When In4GaAlN3As3 (#8) is calculated with PET-OMAD-S (machine-learned potential), the G$_{VRH}$ is 28.01 GPa, the VRH-averaged elastic modulus E is 75.47 GPa, the ω$_{max}$(Γ) of the simulation cell is 553.3 cm-1, the mixing energy relative to Ga$_5$AlN$_3$As$_3$ and In$_5$AlN$_3$As$_3$ in the P31m structure is -35.54 meV/atom, the Poisson's ratio (Voigt–Reuss–Hill average) is 0.347 and the Vickers hardness H$_V$ from an empirical formula is 4.230 GPa.
We ran EAM (force field) on CoPd4Pt4 (Cm) and found that its G$_{VRH}$ is 70.33 GPa, its VRH-averaged elastic modulus E is 194.1 GPa, its ω$_{max}$(Γ) of the simulation cell is 207.9 cm-1, its Poisson's ratio (Voigt–Reuss–Hill average) is 0.380, its longitudinal wave velocity of the polycrystalline aggregate is 4.726 km s⁻¹ and its isotropic aggregate V$_S$ is 2.078 km s⁻¹.
When K$_5$HBr$_4$ (I4/mmm, tetragonal) is calculated with PET-OMat-S+D3(BJ) (machine-learned potential), the G$_{VRH}$ is 8.34 GPa, the VRH-averaged elastic modulus E is 20.95 GPa, the elastic constant C$_{11}$ is 25.35 GPa, the elastic constant C$_{12}$ is 15.62 GPa, the elastic constant C$_{13}$ is 3.22 GPa and the elastic constant C$_{33}$ is 34.40 GPa.
We ran MACE-MPA-0 (machine-learned potential) on YCuSnS3 (Ama2) and found that its G$_{VRH}$ is 17.23 GPa, its VRH-averaged elastic modulus E is 44.60 GPa, its Poisson's ratio (Voigt–Reuss–Hill average) is 0.294, its longitudinal wave velocity of the polycrystalline aggregate is 3.601 km s⁻¹, its isotropic aggregate V$_S$ is 1.944 km s⁻¹ and its Debye temperature from elastic constants is 229.5 K.